Computed values

Task: estimate the r2SCAN+rVV10 on rev-vdW-DF2 geometries result for an ordered monolayer of the phosphonic acid C11H23O3P (R-PO(OH)2 → RPO3H* + ½ H2, R = undec-10-enyl) on clean Au(111) single-crystal surface (Γ = 4.58 molecules nm⁻², 1/cell) (remark: this kind of calculation missed its lab check; such changes were mostly too negative; without the herringbone reconstruction).
Answer: coating-induced work function change -0.67 eV

Q: What does rev-vdW-DF2 give for an ordered monolayer of the carboxylic acid C7H5F9O2 (R-COOH → RCOO* + H*, R = 1H,1H,2H,2H-perfluorohexyl, H* on a surface anion) on bare rutile TiO2(110) (2.61 molecules per nm², 1 per cell) (remark: this kind of calculation missed its lab check; sensitive to the slab's thickness; such changes were mostly too negative)?
A: The work function shift ΔΦ on coating (vacuum-level step, excluding band bending) is -0.25 eV.

Q: What does r2SCAN+rVV10 on rev-vdW-DF2 geometries give for an ordered monolayer of the amine C6H7N (R-NH2 → RNH2*, R = phenyl) on clean Pd(111) single-crystal surface (Γ = 4.36 molecules nm⁻², 2/cell) (remark: this kind of calculation missed its lab check; r2SCAN+rVV10's magnetism here may be an artefact; such changes were mostly too negative; not every molecule is bonded to the surface)?
A: The coating-induced work function change is -1.74 eV.

Task: estimate the r2SCAN+rVV10 on rev-vdW-DF2 geometries result for an ordered monolayer of the carboxylic acid C7HF5O2 (R-COOH → RCOO* + H*, R = pentafluorophenyl, H* on a surface anion) on clean (001) surface of monoclinic WO3 (Γ = 1.84 molecules nm⁻², 1/cell) (remark: this kind of calculation missed its lab check; such changes were mostly too negative; protons moved, so the layer isn't quite the equation's product).
Answer: work function shift ΔΦ on coating (vacuum-level step, excluding band bending) -0.83 eV

Task: estimate the optB88-vdW on rev-vdW-DF2 geometries result for an ordered monolayer of the phosphonic acid C12H27O3P (R-PO(OH)2 → RPO3* + H2, R = dodecyl) on bare Ni(111) (3.21 molecules per nm², 1 per cell) (remark: this kind of calculation missed its lab check; such changes were mostly too negative; noisy by about 0.05 eV).
Answer: coating-induced work function change -0.85 eV

Task: estimate the optB88-vdW on rev-vdW-DF2 geometries result for an ordered monolayer of the carboxylic acid C12H25NO2 (R-COOH → RCOO* + ½ H2, R = 11-aminoundecyl) on bare Pt(111) (5 molecules per nm², 1 per cell) (remark: this kind of calculation missed its lab check; such changes were mostly too negative; noisy by about 0.05 eV).
Answer: coating-induced work function change -2.25 eV

Task: estimate the rev-vdW-DF2 result for an ordered monolayer of the sulfonic acid C12H26O3S (R-SO3H → RSO3* + H*, R = dodecyl, H* on a surface anion) on clean MgO(100) (Γ = 3.79 molecules nm⁻², 1/cell) (remark: this kind of calculation missed its lab check; such changes were mostly too negative).
Answer: work function shift ΔΦ on coating (vacuum-level step, excluding band bending) 0.81 eV

Task: estimate the BEEF-vdW on rev-vdW-DF2 geometries result for an ordered monolayer of the amine C4H11N (R-NH2 → RNH2*, R = butyl) on bare CoSi2(111), ending in a Si-Co-Si trilayer (Γ = 4.1 molecules nm⁻², 2/cell) (remark: this kind of calculation missed its lab check; such changes were mostly too negative; not every molecule is bonded to the surface).
Answer: coating-induced work function change -2.34 eV

Q: What does r2SCAN+rVV10 on rev-vdW-DF2 geometries give for an ordered monolayer of the sulfonic acid C10H5F17O3S (R-SO3H → RSO3* + ½ H2, R = 1H,1H,2H,2H-perfluorodecyl) on bare Mo(110) (2.38 molecules per nm², 1 per cell) (remark: this kind of calculation missed its lab check; such changes were mostly too negative)?
A: The coating-induced work function change is -1.46 eV.

Task: estimate the BEEF-vdW on rev-vdW-DF2 geometries result for an ordered monolayer of the phosphonic acid C4H11O3P (R-PO(OH)2 → RPO3H* + H*, R = butyl, H* on a surface anion) on rutile GeO2, clean (110) surface (Γ = 2.8 molecules nm⁻², 1/cell) (remark: this kind of calculation missed its lab check; sensitive to the slab's thickness; such changes were mostly too negative).
Answer: work function shift ΔΦ on coating (vacuum-level step, excluding band bending) -2.31 eV

Q: What does r2SCAN+rVV10 on rev-vdW-DF2 geometries give for an ordered monolayer of the thiol C11H25NS (R-SH → RS* + ½ H2, R = 11-aminoundecyl) on clean W(110) single-crystal surface (Γ = 4.04 molecules nm⁻², 2/cell) (remark: this kind of calculation missed its lab check; such changes were mostly too negative)?
A: The coating-induced work function change is -2.67 eV.

Q: What does optB88-vdW on rev-vdW-DF2 geometries give for an ordered monolayer of the thiol C12H23F3S (R-SH → RS* + ½ H2, R = 12,12,12-trifluorododecyl) on clean TiN(100) (Γ = 3.2 molecules nm⁻², 2/cell) (remark: this kind of calculation missed its lab check; such changes were mostly too negative; noisy by about 0.05 eV)?
A: The coating-induced work function change is 2.08 eV.

Q: What does rev-vdW-DF2 give for an ordered monolayer of the amine C8H19N (R-NH2 → RNH2*, R = octyl) on bare β-Ga2O3(010) (1.46 molecules per nm², 1 per cell) (remark: this kind of calculation missed its lab check; such changes were mostly too negative)?
A: The work function shift ΔΦ on coating (vacuum-level step, excluding band bending) is -1.15 eV.

Q: What does rev-vdW-DF2 give for an ordered monolayer of the thiol C10H5F17S (R-SH → RS* + H*, R = 1H,1H,2H,2H-perfluorodecyl, H* on a surface anion) on clean GaN(10-10) (Γ = 2.03 molecules nm⁻², 1/cell) (remark: this kind of calculation missed its lab check; such changes were mostly too negative)?
A: The work function shift ΔΦ on coating (vacuum-level step, excluding band bending) is 0.15 eV.

Task: estimate the optB88-vdW on rev-vdW-DF2 geometries result for an ordered monolayer of the amine C8H19N (R-NH2 → RNH2*, R = octyl) on bare hexagonal La2O3(0001) (2.99 molecules per nm², 2 per cell) (remark: this kind of calculation missed its lab check; such changes were mostly too negative).
Answer: work function shift ΔΦ on coating (vacuum-level step, excluding band bending) -1.14 eV

Q: What does r2SCAN+rVV10 on rev-vdW-DF2 geometries give for an ordered monolayer of the thiol C11H22S (R-SH → RS* + ½ H2, R = undec-10-enyl) on clean Ir(111) single-crystal surface (Γ = 4.49 molecules nm⁻², 2/cell) (remark: this kind of calculation missed its lab check; such changes were mostly too negative)?
A: The coating-induced work function change is -1.76 eV.